Task: estimate the HSE06 result for Al2SiTe (I-42d, #122) (sheared by +1.5% between the [001] and [100] axes).
Answer: minimum optical phonon frequency ω_min at the Γ point (imaginary modes negative) 80.08 cm⁻¹

Task: estimate the r²SCAN result for NaSr2LaS4 (P2/m, #10).
Answer: minimum optical phonon frequency ω_min at the Γ point (imaginary modes negative) 76.96 cm⁻¹

Q: What does r²SCAN give for YLuNbAsO8 (I-4m2, #119)?
A: The minimum optical phonon frequency ω_min at the Γ point (imaginary modes negative) is 82.76 cm⁻¹, the direction-averaged optical dielectric constant is 3.617, the polarization-averaged long-wavelength refractive index is 1.902 and the linear birefringence (e-ray index minus o-ray index) is 0.162.

Task: estimate the SevenNet-0 (machine-learned potential) result for Ti2Pt2Ni2InAl (P-4m2, #115) ([001] axis strained uniaxially by +0.5%).
Answer: minimum optical phonon frequency ω_min at the Γ point (imaginary modes negative) -51.98 cm⁻¹